DFT results

HSE06 ΔSCF on r²SCAN geometries gives a metal with a share of the trapped electrons at an O vacancy (charge 0) in amorphous Ga-Zn oxide (Ga:Zn = 5:1) (remark: not checked against measurements; a learned potential made the glass) a Ga 2p binding energy minus its mean value in the defect-free film (averaged over 14 Ga sites) of -0.30 eV, a lowest shift in Ga 2p core-electron binding energy (ΔCEBE) among 14 gallium sites, measured from the gallium mean in the defect-free film of -0.69 eV, a Ga 2p core-level binding energy shift relative to the Ga average in the defect-free film (maximum over 14 sites where the atom is Ga) of 0.31 eV, a 1σ width of the Ga 2p core-level shift (CLS) distribution for the 14 sites where that species is Ga of 0.30 eV, a Ga 2p ⟨ΔEb⟩ over the 11 sites with bonds to 3 O (zero at the mean Ga binding energy of the film without defects) of -0.37 eV and a Ga 2p ⟨ΔEb⟩ over the 3 sites with bonds to 4 O (zero at the mean Ga binding energy of the film without defects) of -0.04 eV. r²SCAN ΔSCF gives a Ga atom (with a share of the trapped electrons; neighbours O at 1.84, 1.96 and 1.99 Å; nearest metal Ga at 2.46 Å; 3.64 Å from the defect) at interstitial H (charge -1; as a hydroxyl; nearest metals Zn at 2.6 Å, In at 2.6 Å, In at 2.7 Å, Ga at 3.0 Å and In at 3.4 Å) in amorphous InGaZnO4 (cooled at 270 K/ps) (remark: not checked against measurements; a learned potential made the glass; metals trap two of the electrons, and in HSE06 such forms are almost never as stable as charge +1; without the cell's charged background, about 0.2 eV higher per unit of positive charge) a Ga 2p core-level shift (CLS) from the mean Ga binding energy in the pristine film of 0.07 eV.